Simulation summary

| formula | method | remark | result |
|---|---|---|---|
| Eu/InAlAs2(001) stack | r2SCAN with HSE06 band edges | this method failed a lab check: a barrier's change between two contacts on one III–V crystal; this method failed a lab check: a barrier's change between two nitrides or other such compounds on Si or Ge | φ_Bn 0.0566 eV; φ_Bp 1.30 eV |
| cubic LaB6(111)/cubic LaNi2(111) interface | r2SCAN+rVV10 | - | work per unit area to separate the interface into two free surfaces 2.11 J/m²; d_min (film–substrate) 2.02 Å; V_CPD 0.663 eV |
| Pnnm CaBr2(010) on P213 FeSi(100) | r2SCAN+rVV10 with HSE06 band edges | - | barrier height for holes going from CaBr2 to FeSi -2.80 eV; barrier height for electrons going from FeSi to CaBr2 1.63 eV |
| cubic TiIr3(110)/orthorhombic BaCu2S2(100) interface | r2SCAN+rVV10 | - | d_min (film–substrate) 2.34 Å; dipole potential step across the interface 0.333 eV |
| hexagonal InGaO3(11-20)/hexagonal InN(11-20) interface | r2SCAN+rVV10 | - | work per unit area to separate the interface into two free surfaces 2.73 J/m²; d_min (film–substrate) 1.92 Å; dipole potential step across the interface -0.104 eV |
| tetragonal Ba2ZrO4(001)/cubic GaAs(100) heterostructure, coincidence cell 2 | r2SCAN+rVV10 with HSE06 band edges | - | barrier height for holes going from Ba2ZrO4 to GaAs -2.92 eV; barrier height for electrons going from GaAs to Ba2ZrO4 0.385 eV |
| Rh(001) on HfO2(001) (baddeleyite structure) | r2SCAN+rVV10 with HSE06 band edges | - | φ_Bn 2.22 eV |
| MgBr2 on GaGeTe | r2SCAN+rVV10 with HSE06 band edges | this method failed a lab check: barrier for holes | barrier height for holes going from GaGeTe to MgBr2 2.78 eV |
| B1 HoS(100) contact to tetragonal WO3(001) | r2SCAN+rVV10 with HSE06 band edges | this method failed a lab check: a barrier's change between two metals on one substrate; 4f levels left out | φ_Bn -0.871 eV; φ_Bp 2.53 eV |
| bilayer with Mo0.5W0.5S2 on top of PtTeSe | r2SCAN+rVV10 | - | interface binding energy 16.1 meV/Å²; vertical distance between the layers 3.39 Å; interlayer dipole step -0.0348 eV |
| HfSi/CdTe(001) stack | r2SCAN with HSE06 band edges | this method failed a lab check: a barrier's change between two contacts on one III–V crystal; this method failed a lab check: a barrier's change between two nitrides or other such compounds on Si or Ge | φ_Bn 0.674 eV; φ_Bp 0.569 eV |
| cubic Laves phase YRh2(110)/chalcopyrite CuBS2(101) interface | r2SCAN+rVV10 | - | d_min (film–substrate) 2.26 Å; dipole potential step across the interface -0.289 eV |
| 3C-Ag(100)/cubic Bi4Si3O12(100) interface, coincidence cell 4 | r2SCAN+rVV10 | - | d_min (film–substrate) 2.18 Å; dipole potential step across the interface -0.264 eV |
| orthorhombic Y3Ge4(001)/cubic TiW(110) [bcc (110)] interface | r2SCAN+rVV10 | - | work per unit area to separate the interface into two free surfaces 2.96 J/m²; d_min (film–substrate) 2.44 Å; V_CPD -0.228 eV |
| rhombohedral Ga3PO7(11-20)/cubic NaF(100) heterostructure | r2SCAN+rVV10 with HSE06 band edges | - | barrier height for holes going from Ga3PO7 to NaF 2.05 eV; barrier height for electrons going from NaF to Ga3PO7 -1.31 eV |
| I4/mmm Sr2TiO4(001) on I-42m Cu2WS4(001) | r2SCAN+rVV10 with HSE06 band edges | - | barrier height for holes going from Sr2TiO4 to Cu2WS4 1.38 eV; barrier height for electrons going from Cu2WS4 to Sr2TiO4 2.61 eV |